## CuCo3Ta2 in R-3m, +6.75% shear strain between [0001] and [1-100]
PBEsol results
DOS within ~0.2 eV of EF: 1.056 states/eV per atom
strain energy: 18.93 meV per atom
shear component of the stress tensor: 7.416 GPa